Simulation summary

With HSE06, we obtain for a vacancy on the Al sublattice paired with C at the Al position (V_Al–C_Al) in α-aluminium oxide (charge +1, spin 3/2, about C1 symmetry, nucleus: O with 4 Al at 1.86 to 2.04 Å, 6.26 Å from the atom with the most spin) (remark: a state with opposed spins is lower; the ground state is unsure) a net p spin on the atom (in its PAW sphere) of 0.120 electrons.

With PBEsol ΔSCF on r²SCAN+rVV10 geometries, we obtain for a Cl atom (bonded to B, and to Hf of the surface; one of 2 alike) of intact adsorbed BCl3 on HfO2(-111) (monoclinic, hydroxylated, 2.3 terminal OH nm⁻² + 2.3 bridging OH nm⁻²) (coverage = 0.76/nm2) (remark: its lab check passed, but had no case like this; a bond of the surface opens) a core-level Cl 2p3/2 binding energy (from the vacuum level of the adsorbate-free surface, calibrated to one measured line) of 204.14 eV.

Calculations on perovskite SrTiO3 with 1 Hf for Ti in 4 formula units ((110) film clamped to the lattice of SrRuO3, space group P1, pseudocubic axes a ≤ b) with PBEsol (remark: the same calculation in r2SCAN+rVV10 missed its lab check; for one orientation of the dopants; the cell is polar, so this may be a frozen ferroelectric's response; r2SCAN+rVV10 missed a lab check of how strain shifts anatase's soft mode; omits the quantum motion that keeps real SrTiO3 non-polar) yield a soft-mode frequency along a of 144 cm-1, a soft-mode frequency along b of 42 cm-1, a soft-mode frequency along c of 92 cm-1, a soft-mode share of the ionic permittivity along a of 0.19, a soft-mode share of the ionic permittivity along b of 0.21 and a soft-mode share of the ionic permittivity along c of 0.12.

Calculations on the vapor-phase elimination of atomic Br from MoO2Br2 to give MoO2Br with r²SCAN-D4//ωB97X-D3(BJ) (remark: not checked against measurements) yield a bond dissociation energy at 0 K of 3.79 eV.

Calculations on a Zn atom (bonded to 5 O and 1 H; to 6 O without the defect; 1.85 Å from the defect) at an O vacancy holding one H (charge +1; as H on metal; the missing O was bonded to 2 In and 2 Zn; nearest metals Zn at 2.0 Å, Zn at 2.0 Å, In at 2.1 Å, Zn at 3.2 Å and Ga at 3.3 Å) in amorphous InGaZnO4 (cooled at 270 K/ps) with r2SCAN (remark: such values missed their lab check; a learned potential made the glass; includes a lasting rearrangement of the glass; the sign means little, as η is near 1) yield a quadrupole coupling C_Q of ⁶⁷Zn of -3.9 MHz and a field-gradient asymmetry η of 0.91.

Calculations on [TeF4(H2O)](aq) (distorted square pyramid, spin multiplicity 1) with B3LYP-D4/C-PCM with no outer waters yield a shortest bond length from Te to F of 1.927 Å, a longest bond length from Te to F of 2.014 Å and a bond length from Te to water of 2.398 Å.

Calculations on Pt2Te3 [R-3m] (r2SCAN structure) with r²SCAN+SOC (remark: without dispersion, so weakly bound layers or chains may lie too far apart) yield a ballistic conductance per area (across the (0001) plane) of 0.119 ×10¹⁵ S/m², a ballistic conductance per area (across the (10-10) plane) of 0.284 ×10¹⁵ S/m², a ballistic conductance per area (across the (11-20) plane) of 0.279 ×10¹⁵ S/m² and a ballistic conductance per area (across the (10-11) plane) of 0.285 ×10¹⁵ S/m².

With transition-state theory on optB88-vdW//r²SCAN+rVV10, we obtain for Mo(CO)6 adsorbed on a full inhibitor layer of acetylacetone (enol) (bound by Hacac → C5H7O2* + ½ H2; 2.7 per nm²) on bare W(110) slab (A = 1.48 nm², P = 10 Pa) (remark: not checked against measurements; with estimated vibrations) a log10 of the equilibrium fractional coverage by the intact molecule, ignoring reactions (250 °C) of -8.6.

Calculations on the V_Sc–O complex in AlSc [Pm-3m, cubic] (O with 2 Al and 3 Sc neighbors) with r2SCAN yield a vibrational energy ħω of O in the fixed host (lowest of three modes) of 40 meV, a vibrational energy ħω of O in the fixed host (middle of three modes) of 43 meV and a vibrational energy ħω of O in the fixed host (highest of three modes) of 74 meV.

Calculations on an O vacancy in amorphous In-Ga-Zn oxide (In:Ga:Zn = 2:1:2) (mean over sites) with r2SCAN (remark: a learned potential made the glass; not checked against measurements) yield a lowest single-hop barrier (charge +2, the vacancy moves) of 0.57 eV.

With PBEsol, we obtain for aluminum and silicon co-doped monoclinic Hf0.5Zr0.5O2 (P21/c) on 6.25% and 3.12% of cation sites respectively, with 1.56% of O sites vacant for charge compensation (no applied stress, one SQS realization with cell contents Zr15Hf14Al2SiO63) a mean static permittivity (at fixed strain) of 19.3, a lowest principal static permittivity (at fixed strain) of 16.3, a middle principal static permittivity (at fixed strain) of 19.1 and a highest principal static permittivity (at fixed strain) of 22.6.

With ωB97X-D3(BJ), we obtain for gaseous RhH2(acac)(cod) (acac: acetylacetonate, cod: 1,5-cyclooctadiene) (remark: a species has a lower, rearranged form) a dipole moment of 2.41 D.

Calculations on the band of the scissor of NH2 bonded to Si (one mode per cell) at the reacting site after the step N-HfCl3* + NH3 → N-HfCl2(NH2)* + HCl (earlier: HfCl4 binds at N-H and loses Cl as HCl) on β-Si3N4(0001) functionalized with NH2 at 6.0/nm² and NH at 6.0/nm² (computational cell 1.5 nm² in area) with r²SCAN+rVV10 (remark: such values missed their lab check in r2SCAN+rVV10; the product may have lower forms) yield a harmonic wavenumber of 1597 cm-1 and a harmonic wavenumber with D in place of H of 1184 cm-1.

Calculations on the Si–N scission of a water-solvated silicon nitride cluster (SiF3-NHSiH3) by HF in combination with the H3O⁺ cation (1 M pre-complexed etchant, +3 explicit H2O, associative route, alternative to the lowest route found) with r²SCAN-D4/SMD//B3LYP-D4 (remark: this method missed its lab check; rough, as a constrained structure stands in for a saddle; the vibrations don't confirm a saddle; a structure keeps a stray imaginary mode; ωB97M-V's Si-N barriers are far below those from measured etch rates) yield a Gibbs energy barrier at 25 °C (largest rise from the reactants or any minimum reached first) of 59.4 kJ/mol.

Calculations on the etch step (*Si)2(*SiH)SnH + HCl(g) → (*Si)2SnHCl + *SiH2 (HCl breaking the Sn-Si dimer bond; Sn in place of the reacting Si atom) on hydrogen-passivated Si(100)-2×1 surface with one hydrogen atom on each dimer atom (simulation box with 1.18 nm² in-plane area) with r²SCAN+rVV10 yield a Sn-Cl distance at the transition state (a bond that the reaction forms) of 3.09 Å, a Si-H distance at the transition state (a bond that the reaction forms) of 1.69 Å, a Cl-H distance at the transition state (a bond that the reaction breaks) of 1.83 Å, a Sn-Si distance at the transition state (a bond that the reaction breaks) of 3.12 Å and a lower bound on the transition state's imaginary frequency of 734 cm-1.

Calculations on tantalum mononitride [P-6m2, hexagonal] (WC structure, sheared on the (11-22) plane in the [11-2-3] direction, all other stresses zero) with r2SCAN yield a distance between the Ta-N neighbours that the load stretches most (at 17.5% shear strain) of 2.311 Å, a distance between the Ta-N neighbours that the load stretches most (at 21% shear strain) of 2.350 Å, a distance between the Ta-N neighbours that the load stretches most (at 24.5% shear strain) of 2.404 Å and a distance between the Ta-N neighbours that the load stretches most (at 28% shear strain) of 2.477 Å.